Computed values

r2SCAN meta-GGA gives Hg$_{2}$LaNi in No. 63 a magnetic moment of 0.00 μB per atom.
r2SCAN meta-GGA gives half-Heusler PdSbY a magnetic moment of 0.00 μB per atom.
vdW-DF3-opt2 gives KNaAu2Te2 in Ibam a magnetic moment of 0.00 μB per atom.
r²SCAN+rVV10 gives BiCa$_{3}$Cl$_{3}$ in No. 221 a magnetic moment of 0.00 μB per atom.
r²SCAN+rVV10 gives AlCNS$_{2}$ in No. 31 a magnetic moment of 0.00 μB per atom.
r2SCAN meta-GGA predicts that ordered Ba$_{0.75}$Ca$_{0.25}$TiO$_{3}$ in No. 25 has a magnetic moment of 0.00 μB per atom.
r2SCAN meta-GGA gives Cl$_{6}$ErPm in No. 174 (remark: 4f moments left out) a magnetic moment of 0.00 μB per atom.
rev-vdW-DF2 gives TlF (thallium fluoride) in No. 225 a magnetic moment of 0.00 μB per atom.